SevenNet-l3i5 (machine-learned potential) predicts that AgV6Se8 (space group R-3, no. 148) has a bulk modulus B_0 of 62 GPa.

HSE06 gives Cs2LiRhF6 (space group Fm-3m) an average volume per atom of 16.0 Å3/atom.